First-principles data

Compound  Symmetry  System  Theory  Remark  Computed smallest direct gap [eV]
tetragonal Ca₂TiSnO₆  No. 123  -  mBJ  -  3.981
AlIn2GaAs4  P-42m  +1.6% uniaxial strain along [001], other dimensions held  PBEsol+D3(BJ)  doubtful: the gap is so narrow that the bands may be crossed or inverted  0.101
rock-salt barium telluride  -  -  GW (G0W0@PBE)  -  3.111
cubic TiNF (titanium nitride fluoride)  No. 216  with the lattice vectors of HfNF  GW (G0W0@LDA)  -  2.965